Within r²SCAN+rVV10, the reaction Ti(NMe2)* + 3 F* → Ti vacancy + TiF3(NMe2)(g) at a top Ti atom (originally bonded to 4 O and 2 F) on fluorinated anatase TiO₂(101) carrying 10.3 F/nm² (1.16 nm² surface cell) (remark: not checked against measurements) is found to have a desorption energy of the etching product of 4.05 eV.
Within r²SCAN+rVV10, the reaction HfH2* + 2 F* → Hf vacancy + HfH2F2(g) at a top Hf atom (originally bonded to 6 F) on (-111) HfF₄ surface (1.78 nm² surface cell) (remark: not checked against measurements) is found to have a desorption energy of the etching product of 3.18 eV.
Within RPBE//r²SCAN+rVV10, the reaction Al(PMe3)2* + 3 F* → Al vacancy + AlF3(PMe3)2(g) at a top Al atom (originally bonded to 5 F) on α-AlF3(11-20) (1.39 nm² cell) (remark: not checked against measurements; a state may be metastable) is found to have a desorption energy of the etching product of -0.39 eV.
Within rev-vdW-DF2//r²SCAN+rVV10, the reaction Sc(OH)2* + F* → Sc vacancy + ScF(OH)2(g) at a top Sc atom (originally bonded to 5 F) on ScF3(100) at its fivefold site (1.62 nm² cell) (remark: not checked against measurements; includes a rearrangement of the surface; the vacancy's form may be peculiar to r2SCAN+rVV10) is found to have a desorption energy of the etching product of 5.28 eV.
Within RPBE//r²SCAN+rVV10, the reaction Ga(hfac)3* → Ga vacancy + Ga(hfac)3(g) at a top Ga atom (originally bonded to 6 F) on GaF₃ (01-12) facet at its site of sixfold coordination (2.01 nm² surface cell) (remark: not checked against measurements; a state may be metastable) is found to have a desorption energy of the etching product of -1.49 eV.
The reaction La(NMe2)2* + Cl* → La vacancy + LaCl(NMe2)2(g) at a top La atom (originally bonded to 8 Cl) on (10-10) LaCl₃ surface (1.96 nm² surface cell) was studied in HSE06-D3(BJ)//r²SCAN+rVV10 (remark: not checked against measurements), where its desorption energy of the etching product equals 4.74 eV.
Within rev-vdW-DF2//r²SCAN+rVV10, the reaction Sn(THF)* + 4 F* → Sn vacancy + SnF4(THF)(g) at a top Sn atom (originally bonded to 5 O and 1 F) on SnO₂(110) (rutile, fluorinated, F coverage 9.3 nm⁻²) (1.29 nm² surface cell) (remark: not checked against measurements; a state may be metastable; sensitive to the slab's thickness) is found to have a desorption energy of the etching product of 3.09 eV.
Within ωB97M-V//r²SCAN+rVV10, the reaction La(NH2)* + 2 F* → La vacancy + LaF2(NH2)(g) at a top La atom (originally bonded to 9 F) on (0001) LaF₃ surface (1.33 nm² surface cell) (remark: not checked against measurements) is found to have a desorption energy of the etching product of 6.52 eV.
The reaction PdI2* → Pd vacancy + PdI2(g) at a top Pd atom (originally bonded to 4 Cl) on α-PdCl₂(110) slab (1.55 nm² surface cell) was studied in HSE06-D3(BJ)//r²SCAN+rVV10 (remark: not checked against measurements; another spin state is close in energy), where its desorption energy of the etching product equals 5.73 eV.
The reaction SnI3* + F* → Sn vacancy + SnFI3(g) at a top Sn atom (originally bonded to 6 F) on (001) SnF₄ surface (1.65 nm² surface cell) was studied in HSE06-D3(BJ)//r²SCAN+rVV10 (remark: not checked against measurements; a state may be metastable), where its desorption energy of the etching product equals 2.17 eV.
The reaction In(PEt3)* + 3 F* → In vacancy + InF3(PEt3)(g) at a top In atom (originally bonded to 6 F) on (01-12) InF₃ surface (1.17 nm² surface cell) was studied in RPBE//r²SCAN+rVV10 (remark: not checked against measurements), where its desorption energy of the etching product equals 2.29 eV.
Within r²SCAN+rVV10, the reaction Sr(CH3COO)* + F* → Sr vacancy + SrF(CH3COO)(g) at a top Sr atom (originally bonded to 7 F) on (111) SrF₂ surface (1.29 nm² surface cell) (remark: not checked against measurements) is found to have a desorption energy of the etching product of 6.20 eV.
Within RPBE//r²SCAN+rVV10, the reaction Zr(CF3COO)4* + 4 H* (on O) → Zr vacancy holding 4 H + Zr(CF3COO)4(g) at a top Zr atom (originally bonded to 6 O) on bare m-ZrO₂(-111) surface (1.33 nm² surface cell) (remark: not checked against measurements; a state may be metastable) is found to have a desorption energy of the etching product of 1.24 eV.
Within RPBE//r²SCAN+rVV10, the reaction Hf(HCOO)3* + F* → Hf vacancy + HfF(HCOO)3(g) at a top Hf atom (originally bonded to 6 F) on amorphous form of HfOF₂ (1.39 nm² surface cell) (remark: not checked against measurements; one site of one small amorphous model) is found to have a desorption energy of the etching product of 0.78 eV.
The reaction InCl3(py)2* + 3 H* (on O) → In vacancy holding 3 H + InCl3(py)2(g) (py = pyridine) at a top In atom (originally bonded to 5 O) on bare bixbyite In₂O₃(111) surface (1.78 nm² surface cell) was studied in RPBE//r²SCAN+rVV10 (remark: not checked against measurements; a state may be metastable), where its desorption energy of the etching product equals 0.39 eV.
Within ωB97M-V//r²SCAN+rVV10, the reaction Cu(CO)2* + Cl* → Cu vacancy + CuCl(CO)2(g) at a top Cu atom (originally bonded to 3 Cl) on (110) CuCl surface (1.60 nm² surface cell) (remark: not checked against measurements; a state may be metastable; the whole slab distorted, so it may not be the real surface) is found to have a desorption energy of the etching product of 1.40 eV.
Within ωB97M-V//r²SCAN+rVV10, the reaction Mn(C2H5)* + Cl* → Mn vacancy + MnCl(C2H5)(g) at a top Mn atom (originally bonded to 5 Cl) on (10-14) MnCl₂ surface (1.58 nm² surface cell) (remark: not checked against measurements) is found to have a desorption energy of the etching product of 2.59 eV.
The reaction Al(SCH3)3* + 3 H* (on O) → Al vacancy holding 3 H + Al(SCH3)3(g) at a top Al atom (originally bonded to 3 O) on bare alpha-Al₂O₃(0001) (1.37 nm² surface cell) was studied in rev-vdW-DF2//r²SCAN+rVV10 (remark: not checked against measurements), where its desorption energy of the etching product equals 6.15 eV.
The reaction Co(C2H5)* + Cl* → CoCl(C2H5)(g) at the added Co atom (originally bonded to 4 Cl) on CoCl₂(10-14) with one added CoCl₂ unit (1.49 nm² surface cell) was studied in HSE06-D3(BJ)//r²SCAN+rVV10 (remark: not checked against measurements; another spin state is close in energy), where its desorption energy of the etching product equals 0.98 eV.
The reaction YCl3(py)* + 3 H* (on O) → Y vacancy holding 3 H + YCl3(py)(g) (py = pyridine) at a top Y atom (originally bonded to 5 O) on bare bixbyite Y₂O₃(111) surface (1.94 nm² surface cell) was studied in r²SCAN+rVV10 (remark: not checked against measurements; a state may be metastable), where its desorption energy of the etching product equals 6.59 eV.
The reaction Zn(acac)2* → Zn vacancy + Zn(acac)2(g) at a top Zn atom (originally bonded to 5 F) on (101) ZnF₂ surface (1.32 nm² surface cell) was studied in rev-vdW-DF2//r²SCAN+rVV10 (remark: not checked against measurements; a state may be metastable), where its desorption energy of the etching product equals 2.67 eV.
The reaction Cu(PEt3)* + 2 Cl* → Cu vacancy + CuCl2(PEt3)(g) at a top Cu atom (originally bonded to 4 Cl) on (001) CuCl₂ surface (1.67 nm² surface cell) was studied in HSE06-D3(BJ)//r²SCAN+rVV10 (remark: not checked against measurements; a lower magnetic state may exist; a state may be metastable; its electronic state is in doubt), where its desorption energy of the etching product equals 2.65 eV.
Within rev-vdW-DF2//r²SCAN+rVV10, the reaction Cr(CH3)3* → Cr vacancy + Cr(CH3)3(g) at a top Cr atom (originally bonded to 5 F) on CrF₃(01-12) (5-fold-coordinated site) (1.27 nm² surface cell) (remark: not checked against measurements; a state may be metastable; includes a rearrangement of the surface; its electronic state is in doubt) is found to have a desorption energy of the etching product of 2.61 eV.
The reaction Zn(PEt3)2* + 2 Cl* → Zn vacancy + ZnCl2(PEt3)2(g) at a top Zn atom (originally bonded to 4 Cl) on δ-ZnCl₂(100) surface (1.82 nm² surface cell) was studied in rev-vdW-DF2//r²SCAN+rVV10 (remark: not checked against measurements), where its desorption energy of the etching product equals 2.03 eV.